[r²SCAN on r²SCAN+rVV10 geometries] bare C54-phase TiSi₂(001), surface Ti atom (bonded to 8 Si, and to I of the adsorbate; 0.1 Å above the adsorbate-free surface's top heavy atom; one of 2 alike) beside reacted SiH2I2 (split into SiH2 (on Si and Ti) and 2 × I (on Ti)), adsorbed at a surface density of 0.64 × 10¹⁴ per cm² (remark: the thin slab distorts; the surface is metastable, as it has a lower form; other products may be lower): Bader charge of Ti (ground state) = 1.32 e, Bader charge of Ti (with the core hole, counting its charge) = 0.91 e, range of the initial-state Ti 2p3/2 shifts over the like atoms (highest less lowest) = 0.14 eV